- the reaction MoCl4(g) + 4/3 SiH3CH3(g) → Mo(s) + 4/3 SiCl3CH3(g) + 2 H2(g): CCSD(T) with measured sublimation enthalpies ΔH_rxn(298 K) -4.13 eV
- the reaction Rh(acac)(cod)(g) + 11/2 N2H4(g) → Rh(s) + 11 HCN(g) + 2 CO(g) + 15 H2(g), acac: acetylacetonate, cod: 1,5-cyclooctadiene: ωB97M-V with measured sublimation enthalpies (remark: this method missed its lab check) ΔH_rxn(298 K) 11.50 eV
- the reaction TaCp(CO)4(g) + 5/3 [AlH(CH3)2]3(g) → Al3Ta(s) + 2 Al(CH3)3(g) + CpH(g) + 4 CO(g) + 4 CH4(g): ωB97M-V with measured sublimation enthalpies and rev-vdW-DF2's formation energy of the solid (remark: this method missed its lab check) ΔH_rxn(298 K) 0.64 eV
- reaction Ni(acac)2(g) + 2/3 Si3H8(g) → NiSi2(s) + 2 CH3C(O)CHCCH2(g) + 5/3 H2(g) + 2 H2O(g), acac: acetylacetonate: CCSD(T) with measured sublimation enthalpies and rev-vdW-DF2's formation energy of the solid ΔH_rxn(298 K) 1.44 eV
- reaction Mo(N(CH3)2)4(g) + 2 SiH3N(CH3)2(g) → MoSi2(s) + 6 HN(CH3)2(g): CCSD(T) with measured sublimation enthalpies and rev-vdW-DF2's formation energy of the solid ΔH_rxn(298 K) -3.38 eV
- reaction Ir(CH2CHCH2)(CO)3(g) → Ir(s) + 1/2 CH3CHCH2(g) + 1/2 CH2CCH2(g) + 3 CO(g): ωB97M(2) with measured sublimation enthalpies (remark: the same calculation in ωB97M-V missed its lab check) ΔH_rxn(298 K) 2.31 eV
- reaction Ru(Me-amd)2(CO)2(g) + 1/2 SiH(CH3)3(g) → Ru(s) + 1/2 Si(CH3)3(N(C(CH3)(NCH3))(CH3))(g) + 2 CH3NHCHCH2(g) + 2 CO(g) + 1/2 N2(g), Me-amd: N,N'-dimethylacetamidinate: ωB97M(2) with measured sublimation enthalpies (remark: the same calculation in ωB97M-V missed its lab check) ΔH_rxn(298 K) 1.80 eV
- reaction NbCp(CO)4(g) + 2 SiCl4(g) + 29/6 H2(g) → NbSi2(s) + 5/3 CH3CCH(g) + 4 CO(g) + 8 HCl(g): CCSD(T) with measured sublimation enthalpies and rev-vdW-DF2's formation energy of the solid ΔH_rxn(298 K) 8.28 eV